Simulation summary

Compound, Symmetry, Case, Functional, Remark, Result
bond scission of adsorbed CH3CC that gives CH2CC* and H* on molybdenum (111), -, -, optB88-vdW//rev-vdW-DF2, the same calculation in rev-vdW-DF2 missed its lab check, activation energy (E_a) relative to the adsorbed reactant state 0.46 eV
amorphous HfO2 with 6.7 OH/nm², -, "reaction O-H* + WCl5 → O-WCl4* + HCl, 1.19 nm² supercell", r2SCAN+rVV10, not checked against measurements; one patch of a glass that a learned potential made, "E(separated products) − E(separated reactants), with the surface annealed -2.33 eV"
OH⁻-mediated Si–Sn bond scission in the SiGeSn model cluster Si(OH)3-SnH3 in water, -, "extra explicit waters: 3, etchant: 1 M, mechanism: associative", r2SCAN-D4/SMD//B3LYP-D4, this method missed its lab check, "ΔG(separated reactants → reactant complex) at 25 °C -22.8 kJ/mol; ΔG at 25 °C from the separated reactants to the first transition state (Si–O bond formation with hydrogen transfer) 30.7 kJ/mol; relative Gibbs energy of intermediate 1 (adduct, 25 °C, separated reactants = 0) 6.0 kJ/mol; Gibbs free energy of TS2 (Si–Sn bond cleavage) relative to the separated reactants at 25 °C 21.3 kJ/mol; Gibbs energy of the 2nd intermediate with respect to the infinitely separated reactants at 25 °C (bond ruptured, new group attached to the centre) -92.3 kJ/mol; Gibbs free energy of TS3 (H transfer) relative to the separated reactants at 25 °C -50.4 kJ/mol"
zinc blende aluminum arsenide, "F-43m, no. 216", "nitrogen substituting for arsenic (NAs), zero net charge", r2SCAN + T-matrix and Boltzmann transport, this method missed its lab check, defect concentration for a 10% reduction in lattice thermal conductivity at 300 K 5.6e+18 per cm³; defect concentration for a 50% reduction in lattice thermal conductivity at 300 K 8.6e+19 per cm³